We ran SOGGA on cubic Cr1 Ir1 Si1 V1 [F-43m] and found that its bulk modulus is 284 GPa.